- NbMo2 [Fmmm, #69]: PBE near-Fermi-level density of states (DOS, window half-width ≈ 0.2 eV) 0.551 states/eV per atom, mean carrier speed at the Fermi energy 7.567 10⁵ m/s, shear modulus (VRH average) 96.32 GPa, E_VRH 253.4 GPa, unscreened plasma energy averaged over polarisation directions 7.792 eV, direction-averaged ρλ 7.038 10⁻¹⁶ Ω m²
- Zn3SeTe2 [Imm2]: HSE03 calculated energy gap 1.69 eV
- PbOS [P4/nmm, #129]: PBE+D3(BJ) cell volume per atom 17.4 Å³ per atom
- Ta6O [C2/m, #12], (001) in-plane biaxial strain of -3%: PBEsol cell volume per atom 15.5 Å³ per atom
- WS2 [P63/mmc], +4.5% uniaxial strain along [1-100], other dimensions held: PET-OMat-S+D3(BJ) (machine-learned potential) elastic strain energy 23.90 meV atom⁻¹, uniaxial stress (+ tensile, − compressive) 9.338 GPa
- ordered InP0.5Sb0.5 [R3m, #160], at 8 GPa: MACE-MPA-0 (machine-learned potential) cell volume per atom 27.5 Å³ per atom
- Sc5InN6 [Cmmm, #65], (100) in-plane biaxial strain of +1%: r2SCAN (remark: doubtful) harmonic average of the effective mass of holes over crystal directions 0.519 m_0
- Y2O2Te [I4/mmm, #139]: MACE-MPA-0 (machine-learned potential) cell volume per atom 19.3 Å³ per atom
- ordered Mg0.5Zn0.5Te [P-4m2, #115]: PBEsol (remark: without LO-TO splitting) highest Γ-point phonon frequency 275 1/cm
- MoSi2-type Au2Al: rev-vdW-DF2 lowest zone-centre optic mode frequency (negative when imaginary) 88.69 1/cm
- AuInS2 [P3m1, #156]: PBEsol (remark: doubtful) mean carrier speed at the Fermi energy 3.907 10⁵ m/s
- Fe3Co4Ni5 [Pmm2, #25]: r2SCAN near-Fermi-level density of states (DOS, window half-width ≈ 0.4 eV) 0.664 states/eV per atom, degree of spin polarisation around EF -56.95 %, highest spin moment of any atom 3.018 μ_B
- Mn2Ni4ZnGe [C2/m, #12]: MACE-MPA-0 (machine-learned potential) formation energy per atom -0.22 eV atom⁻¹
- Ta2Nb3N5 [P-6m2], -2.25% biaxial strain in the (0001) plane, other dimensions held: PBE (remark: without LO-TO splitting) highest Γ-point phonon frequency 643 1/cm
- L12 TiCo3 [Pm-3m, #221]: PBEsol B0 195 GPa
- Cd4SnSeTe4 [P4mm, #99]: rev-vdW-DF2 (remark: doubtful: the cell's symmetry or starting geometry may have kept it from a lower structure) near-Fermi-level density of states (DOS, window half-width ≈ 0.2 eV) 0.587 states/eV per atom